Simulation summary

Compound & System & Functional & Remark & Change in adsorption energy from the clean surface (positive if weaker) [eV] \\
\hline
SiH(CH$_3$)$_3$ adsorbed on Ir(111) already carrying 7.8 CH$_3$ adsorbates per square nanometre & supercell area of 1.03 nm² & optB88-vdW//rev-vdW-DF2 & the same calculation in rev-vdW-DF2 missed its lab check on clean surfaces; it may split as it lands & 0.11 \\
H* on EtCp-precovered Ru(0001) (2.5 EtCp/nm²) & supercell area of 1.59 nm² & optB88-vdW//rev-vdW-DF2 & the same calculation in rev-vdW-DF2 missed its lab check on clean surfaces; the clean surface's cell may differ in width & 0.08 \\
Cp adsorbed on Al/Ni-terminated NiAl(110) precovered with 2.4 Ni(Cp) per nm² & 1.64 nm² cell & RPBE//rev-vdW-DF2 & the same calculation in rev-vdW-DF2 missed its lab check on clean surfaces; the clean surface's cell may differ in width & 1.24 \\
RhCl(PF3)2 adsorbed on Rh(111) precovered with 12.7 H per nm² & 1.57 nm² cell & r2SCAN+rVV10//rev-vdW-DF2 & the same calculation in rev-vdW-DF2 missed its lab check on clean surfaces; it may split as it lands; the slab's lower magnetic state isn't used & 0.56 \\
MoO$_2$Br$_2$ adsorbed on Mo(110) with an Zn precoverage of 14.3 nm⁻² & supercell area of 1.12 nm² & optB88-vdW//rev-vdW-DF2 & the same calculation in rev-vdW-DF2 missed its lab check on clean surfaces; it may split as it lands & 3.92 \\
acac adsorbed on Al-terminated θ-CuAl2(001) precovered with 10.9 O per nm² & 1.83 nm² cell, acac: acetylacetonate & rev-vdW-DF2 & this method missed its lab check on clean surfaces; the surface itself rearranges; the layer rearranges into a higher form than its reference, and a lower one may exist; an adsorbed state may be short-lived; the layer has a lower arrangement that the search missed; the clean surface's cell may differ in width & -0.16 \\
atomic Si adsorbed on Si-terminated CoSi2(111) precovered with 16.1 Si per nm² & 1.49 nm² cell & rev-vdW-DF2 & this method missed its lab check on clean surfaces; the clean surface's cell may differ in width & 0.53 \\
Si$_3$H$_8$/NiSi(111) adsorption system (Ni/Si-terminated, precovered with 2.6 Si atoms nm⁻²) & supercell area of 1.16 nm² & optB88-vdW//rev-vdW-DF2 & the same calculation in rev-vdW-DF2 missed its lab check on clean surfaces; an adsorbed state may be short-lived & 0.03 \\